DFT (PBEsol) run on NiTa2Se6, Br substituting for Se (site 2 of 3) in a sheet, 1 in 18 finished: average DOS within approximately ±0.4 eV of the Fermi level = 0.244 states/eV per atom
r²SCAN+rVV10 run on cubic InPd4Sr (#216), Co incorporated on the Pd sublattice, 1 in 16 finished: average DOS within approximately ±0.4 eV of the Fermi level = 0.413 states/eV per atom, spin polarisation near the Fermi level = -11.60 %, net spin magnetic moment per cell = 2.444 Bohr magnetons, maximum atom-resolved spin moment = 2.061 Bohr magnetons